At the r²SCAN+SOC level, AgCuIn2Te4 [I-42m] (remark: The undoped crystal's own electrons and holes change the coefficient by 10 μV/K or more up to 10¹⁸ per cm³ at 300 K, up to 10¹⁹ at 600 K and up to 10²⁰ at 900 K, and the second set's often at heavier doping and lower temperature too. Those values, of which some even have their sign reversed, hang on the gap, and on giving electrons and holes the same relaxation time. r2SCAN usually makes a gap too narrow. HSE06 gives these bands a gap of 0.52 eV) shows a ratio of a-axis electrical conductivity to relaxation time at room temperature without doping of 0.12 ×10¹⁸ per Ω m s, a ratio of a-axis electrical conductivity to relaxation time at 600 K without doping of 0.71 ×10¹⁸ per Ω m s, a ratio of a-axis electrical conductivity to relaxation time at 900 K without doping of 2.1 ×10¹⁸ per Ω m s, a conductivity-to-relaxation-time ratio (undoped, c direction, 300 K) of 0.12 ×10¹⁸ per Ω m s, a conductivity-to-relaxation-time ratio (undoped, c direction, 600 K) of 0.68 ×10¹⁸ per Ω m s and a conductivity-to-relaxation-time ratio (undoped, c direction, 900 K) of 1.9 ×10¹⁸ per Ω m s.